Simulation summary

Formula & Space group & System & Method & Remark & Result \\
\hline
MoF$_{6}$* + SiH$_{3}$* → MoF$_{5}$* + SiH$_{3}$F* on Mo(110) & - & - & r²SCAN+rVV10//rev-vdW-DF2 & the same calculation in rev-vdW-DF2 missed its lab check; an adsorbed state has a lower form, perhaps behind a barrier; only an estimate, as no saddle converged & E$_{TS}$ − E$_{IS}$, with the reactants adsorbed separately as the initial state 1.21 eV \\
TiN(111) with a mixed O/OH termination (O:OH = 2:1) filling all sites of the next N layer & - & O atom (bonded to N, and to Ti of the surface) of intact adsorbed NO, coverage 1.08 per nm² & RPBE ΔSCF on r²SCAN+rVV10 geometries & not checked against measurements; an idealized termination; a bond of the surface opens & O 1s chemical shift from oxygen bonded to 2 H in the free H$_{2}$O molecule, vacuum-referenced by adding the adsorbate-free surface's work function -5.68 eV \\
amorphous indium gallium zinc oxide with an atomic ratio of In:Ga:Zn = 1:3:2 & - & O atom (bonded to 3 Ga; 3.29 Å from the defect) at an O vacancy holding two H (charge 0; as two H on metals; the missing O was bonded to 1 In, 1 Ga and 2 Zn; nearest metals Zn at 1.7 Å, Ga at 1.9 Å, Zn at 2.3 Å, In at 2.4 Å and Zn at 3.5 Å) & LAK on r²SCAN geometries & such values missed their lab check; a learned potential made the glass; the sign means little, as η is near 1 & ¹⁷O quadrupolar coupling constant C_Q 4.37 MHz \\
Ru(0001), with a quarter layer of O in hcp hollows (2×2) & - & C atom (bonded to 3 H and N; C-N 1.41 Å; one of 2 alike) of intact adsorbed SiMe2(NMe2)2, coverage 0.99 per nm² & PBEsol ΔSCF on r²SCAN+rVV10 geometries & not checked against measurements & C 1s core-level shift (CLS) referenced to C with 3 H and one N as neighbors in the free SiMe2(NMe2)2 molecule, with the adsorbate-free substrate's work function added -0.64 eV \\
H adsorbed on free-standing single-layer GaSe & - & - & hybrid DFT (HSE06) & the same atoms are lower as another defect; such sites, shapes and spins missed their lab check & M$_{tot}$ (spin only, q = +1) 0.0 Bohr magnetons; d$_{NN}$(H–Se), q = +1 1.47 Å; h_H above the outer atomic plane (q = +1) 1.12 Å; Q$_{B}$(H) at q = +1 -0.01 e; M$_{tot}$ (spin only, q = 0) 1 Bohr magnetons; d$_{NN}$(H–Se), q = 0 1.52 Å \\
RuAl & Pm-3m & step along [1-10] on the (110) surface, unreconstructed, one layer high, from the vicinal (5 5 -1) surface with terraces 14.9 Å wide, second lowest-energy edge termination in PBEsol at midway chemical potentials, whose least coordinated atom is Ru with 7 neighbours, with 0.5 fewer Al atoms per period than the crystal and its terraces would have & r²SCAN+rVV10 on rescaled PBEsol geometries & this method missed its lab check; run without spin, though a magnetic state lies lower & step energy per repeat unit at the midpoint of the pure-element chemical potential limits 1668 meV; step line energy at the midpoint of the chemical potential range bounded by the pure elements 395.8 meV/Å; step energy per repeat unit under Ru-rich conditions (Δμ_Ru = 0 relative to elemental Ru) 1318 meV; step energy per repeat unit under Al-rich conditions (Δμ_Al = 0 relative to elemental Al) 2019 meV \\
gas-phase reaction SbH2(NEtMe) → SbH + HNEtMe & - & - & transition-state theory on r²SCAN-D4//PBE0-D3(BJ) & not checked against measurements; the products need a change of spin & base-10 logarithm of the high-pressure limiting rate constant (in s⁻¹) at 200 °C -3.6; base-10 logarithm of the high-pressure limiting rate constant (in s⁻¹) at 300 °C -0.7; base-10 logarithm of the high-pressure limiting rate constant (in s⁻¹) at 400 °C 1.4 \\
low-density amorphous InGaZnO$_{4}$ (5.53 g/cm³) & - & O atom (bonded to 2 In and 1 Ga; to 1 In, 1 Ga and 1 Zn without the defect; 2.45 Å from the defect) at interstitial H (charge +1; as a hydroxyl; nearest metals Zn at 2.6 Å, In at 2.7 Å, In at 2.8 Å, Ga at 3.2 Å and Ga at 3.2 Å) & LAK on r²SCAN geometries & such values missed their lab check; a learned potential made the glass; includes a lasting rearrangement of the glass & ¹⁷O quadrupolar coupling constant C_Q 5.58 MHz \\
perovskite SrTiO3 with 7 Ba for Sr in 8 formula units & - & one quasi-random cell, stress-free, space group R3m, pseudocubic axes a ≤ b ≤ c & DFT (LDA) & the same calculation in r2SCAN+rVV10 missed its lab check; the cell is polar, so this may be a frozen ferroelectric's response; omits the quantum motion that keeps real SrTiO3 non-polar & soft-mode frequency ω$_{s}$ in the a direction 145 cm^-1; soft phonon frequency for polarization along b 145 cm^-1; soft-mode frequency along the c axis 145 cm^-1; soft-mode fraction of the ionic dielectric tensor component ε$_{ion}$,aa 0.53; relative contribution of the soft mode to the lattice dielectric constant along b 0.53; fractional soft-mode contribution to ε$_{ion}$ along c 0.53 \\
amorphous In-Ga mixed oxide with a molar In-to-Ga ratio of 2:1 & - & In atom (bonded to 5 O; to 4 O without the defect; 3.46 Å from the defect) at interstitial H (charge -1; as H on metal; nearest metals In at 1.9 Å, In at 2.0 Å, In at 2.4 Å, Ga at 2.7 Å and Ga at 3.2 Å) & DFT (r2SCAN) & such values missed their lab check, which had only other elements; a learned potential made the glass; usually not the lowest form at this charge & quadrupole coupling constant C_Q of ¹¹⁵In -257 MHz; asymmetry η$_{Q}$ of the quadrupole coupling tensor 0.31 \\
H-atom loss on electron ionization of gaseous Zr(O)H (products: ZrO⁺ + H + 2 e⁻) & - & - & B2GP-PLYP-D3(BJ)//ωB97X-D3(BJ) & not checked against measurements & thermodynamic threshold energy at 0 K 9.46 eV \\
hydrogen interstitial defect in amorphous In-Ga-Zn oxide of metal composition In:Ga:Zn = 2:3:1 & - & 174-atom sample no. 1, Fermi level at the conduction band minimum, against ½H2 & DD-PBE0 & a learned potential made the glass; the activation energy is too high, to judge by measurements & ΔE$_{f}$(min) + ΔE$_{m}$(long-range) for charge state +1 0.96 eV \\
polar orthorhombic (Pca21) HfO2 with Al on 6.25% of the cation sites, compensating vacancies on 1.56% of the O sites and uncompensated vacancies on 1.56% of the O sites & - & stress-free, one quasi-random Hf30Al2O62 cell, single domain, axis 1 the long one and 3 along the polarization as counted from fluorite & r²SCAN+rVV10 & - & clamped-ion term e33^(0) 0.56 C m⁻²; internal-strain contribution to the piezoelectric constant e33 -2.07 C m⁻²; clamped-ion elastic constant C33 452 GPa \\
amorphous SiOCN with 11% H (modelled as Si40O40N18C10H14) & - & one H2O molecule, at one cell's bottleneck, in a ring of 10 Si, 3 C, 2 N and 5 O atoms, centred 2.29 Å from the nearest atom of the undisturbed glass, closest contact H to O 1.59 Å & rev-vdW-DF2 on r²SCAN+rVV10 geometries & not checked against measurements; the glass is a bond-switching model; for the intact gas, which may also react with the glass & permeation activation energy E$_{P}$ (maximum along the most favorable pathway through the glass, measured from the free gas) 0.27 eV; bottleneck energy of the easiest diffusion path through the glass, relative to the most stable site 0.97 eV \\
cubic copper & #225 & Ru solute & optB86b-vdW on r²SCAN geometries & the same calculation in r2SCAN missed its lab check on differences between solutes & equilibrium activation enthalpy of vacancy-assisted diffusion, with its most stable site as the zero of energy 2.32 eV \\
the reaction HCOOH* → HCOO* + H* on Rh(211) & - & - & r²SCAN+rVV10//rev-vdW-DF2 & not checked against measurements; the slab's lower magnetic state isn't used & ΔE$_{r}$ (each adsorbed species calculated separately) -0.97 eV \\
ferroelectric o-phase (Pca21) Hf$_{0.5}$Zr$_{0.5}$O$_{2}$ (111) layer between two grounded Ru (0001) contacts & - & 6 cation planes thick, ordered alloy, hcp Ru strained to fit the film, abrupt single-domain model, polarization counted from cubic fluorite, polarized from bottom to top, with one O vacancy just under cation plane 2 from the bottom (by its place in the cubic fluorite), on a site that is threefold in the bulk, one per 45 Å², neutral cell & PBEsol with a finer k-mesh on r²SCAN+rVV10 geometries & not checked against measurements; the defect is spread over several sites & E$_{f}$(vacancy) (vs. O$_{2}$ at 0 K, uncorrected) 4.75 eV \\
rearranged F-containing amorphous SiO$_{2}$ after adsorption of 0.7 HF/nm² & - & reaction HF(g) → HF(surface, split or whole), 1.45 nm² cell & (RPA+rSE)@PBEsol//r²SCAN+rVV10 & not checked against measurements; a rebuilt layer, which a real surface needn't reach; one patch of a glass that a learned potential made & integral reaction energy at this coverage, averaged from zero coverage -1.00 eV \\
I atom transfer from adsorbed SiI$_{2}$OH to the Si-terminated Mo$_{3}$Si(110) surface, leaving SiIOH* & - & - & rev-vdW-DF2 & this method missed its lab check & forward barrier E$_{a}$,fwd, referenced to the adsorbed reactant 0.17 eV \\
zirconium in place of an titanium atom in amorphous Ti$_{42}$C$_{17}$N$_{41}$ & - & mean over sites & PBEsol on r²SCAN geometries & not checked against measurements; a learned potential made the glass & substitutional defect formation energy (bulk Zr and bulk Ti reservoirs) 0.27 eV \\
dissociative electron capture by gaseous AlCl(AsH3) to give Al(AsH3) + Cl⁻ & - & - & CCSD(T)//ωB97X-D3(BJ) & not checked against measurements & thermodynamic threshold energy at 0 K 1.51 eV \\
Al/H/Si(100)-(2×1) (single Al adatom, one H per dimer atom) & - & - & transition-state theory on PBEsol with r²SCAN+rVV10's prefactor & the same calculation in r2SCAN+rVV10 missed its lab check on barriers; only a scale, as the barrier is under 3 kT & jump rate per path along the easiest diffusion direction at 250 °C 2.9e+11 s⁻¹; jump rate per path along the easiest diffusion direction at 400 °C 4.8e+11 s⁻¹ \\
Ag-for-Ni substitution at the (110) twin boundary of MnP-structure NiSi & - & 1.47 solute atoms per nm² & DFT (r2SCAN) & not checked against measurements & energy of segregation from the same kind of site in bulk NiSi to the most stable site (negative if bound) -0.40 eV \\
Fe5 cluster on W(110) & - & lowest heaped or upright form & r²SCAN+rVV10 & - & r$_{min}$(Fe-Fe) within the cluster 2.31 Å; d$_{min}$ to surface W 2.44 Å; Q$_{Bader}$ of the cluster 0.00 e; cluster-projected net spin moment, Hirshfeld scheme 14.3 Bohr magnetons; cluster–substrate binding energy excluding the relaxation of the detached cluster (positive = bound) 12.13 eV \\